First-principles data

PET-OMat-S (machine-learned potential) gives Al6 As1 N5 in P3m1 an enthalpy of formation of -1.1 eV per atom.
PBEsol predicts that In3Ga2P2As3 in R3m (remark: doubtful: it includes the strain energy of another functional's geometry) has an enthalpy of formation of -0.2 eV per atom.
PET-OMAD-S (machine-learned potential) predicts that Bi1 I6 In1 K2 in Fm-3m has an enthalpy of formation of -0.9 eV per atom.
r2SCAN gives O6 Sr3 Te1 in R-3 an enthalpy of formation of -2.5 eV per atom.
PBEsol predicts that Hf2ZrWN4 in Cmmm has an enthalpy of formation of -1.4 eV per atom.
PBE predicts that O10 Sb1 Ta3 in Pm has an enthalpy of formation of -2.4 eV per atom.
SevenNet-l3i5 (machine-learned potential) predicts that LiAlFe4Se8 in F-43m has an enthalpy of formation of -0.4 eV per atom.
r2SCAN gives ZrSi2 in I4/mmm an enthalpy of formation of -0.3 eV per atom. In experiments on ZrSi2 (C49, Cmcm), the formation enthalpy is -0.549 eV/atom (298 K).
r2SCAN predicts that N1 Nb1 in P-62m has an enthalpy of formation of -1.3 eV per atom. Experiment gives N1 Nb1 (ε, hexagonal, P63/mmc) a formation enthalpy of -1.21 eV/atom.
PBE+D3(BJ) predicts that ordered TiSe0.75Te1.25 in Pm has an enthalpy of formation of -0.8 eV per atom.
SCAN gives Co2 Cu1 Ni1 in R3m (remark: doubtful: it includes the strain energy of another functional's geometry) an enthalpy of formation of 0.0 eV per atom.
PBE predicts that Ce2 Lu1 O6 Y1 in P3m1 (remark: doubtful: it includes the strain energy of another functional's geometry) has an enthalpy of formation of -3.3 eV per atom.